Computed values

HSE06 run on Ga4 La2 Sc1 Zn3 (C222, #21) finished: density of states within about 0.4 eV of the Fermi energy = 0.299 states/eV per atom
PET-OMat-S (machine-learned potential) run on Al5 Mg1 Sc4 (P4/mmm, #123) finished: volume per atom = 19.4 Å^3/atom
PET-OMat-S (machine-learned potential) run on Al6 Cu1 (Fmmm, #69) finished: volume per atom = 15.5 Å^3/atom
HSE06 run on Nb3 Ta4(0001) surface (R3̄m, #166), 13.2-Å-thick slab (remark: doubtful: it includes the strain energy of another functional's geometry) finished: surface energy σ = 2.87 J/m^2
MACE-MPA-0 (machine-learned potential) run on La3 O12 Ti4 (Amm2, #38), neutral point defect V_La (site 3 of 3), 38-site supercell, all Δμ = 0 relative to the elemental phases finished: defect formation enthalpy ΔHf = 5.53 eV
optB88-vdW run on B2 O6 Ra1 Sn1 (R3̄, #148), neutral point defect V_Ra, 40-site supercell, all Δμ = 0 relative to the elemental phases (remark: doubtful: it includes the strain energy of another functional's geometry) finished: defect formation enthalpy ΔHf = 10.78 eV
MGGAC run on Cd1 Te1(001) surface (Pnma, #62), 11.5-Å-thick slab finished: CBM depth below vacuum = 3.72 eV [lab value: Cd1 Te1 (F-43m): electron affinity = 4.28 eV (p-type)]
PBEsol run on Al3 Ga3 Y2 (R3̄m, #166), neutral point defect Y_Ga, 32-site supercell, all Δμ = 0 relative to the elemental phases finished: defect formation enthalpy ΔHf = 0.32 eV
rVV10 run on Hf2 S5 Se1 Ti1 (Cm, #8) finished: calculated E_gap = 0.42 eV
r2SCAN+rVV10 run on AsP5 (Cm), sheet, 1 layer (remark: doubtful) finished: CBM depth below vacuum = 4.14 eV
SG4 run on Au1 Pt2 Zn6(010) surface (C2/m, #12), 7.6-Å-thick slab finished: WF = 4.40 eV
MGGAC run on Ag6 Ca2 Zn1 (P3̄m1, #164) (remark: doubtful) finished: density of states within about 0.2 eV of the Fermi energy = 0.239 states/eV per atom
r2SCAN run on Hf1 Ni1 Si2 Ta1 (C2/m, #12) finished: a = 9.448 Å, lattice constant b = 3.814 Å, c-axis length = 9.232 Å, volumetric mass density = 10.74 g/cm^3, average nearest-neighbor distance = 2.402 Å, cell angle beta (conventional cell) = 118.2 degrees
PET-OMat-S+D3(BJ) (machine-learned potential) run on As4 Ga1 In3 (P3m1, #156) finished: volume per atom = 27.2 Å^3/atom
HSE06 run on ScAl2B3N6 (Cm) finished: calculated largest energy gap near the Fermi level = 4.257 eV, calculated HOMO-LUMO gap = 4.257 eV
LDA run on VCr3 (Cmcm), (001) surface, 4.0 Å film finished: WF = 4.85 eV